Computed values

crystal	symmetry	system	theory	net spin moment of the cell [μB]	largest spin moment on one atom [μB]
Ba2VO4	P2_1/c, #14	Cl substitutional on O (Cl_O) (site 3 of 4), substituted fraction x = 1/16	r2SCAN meta-GGA	5	1.323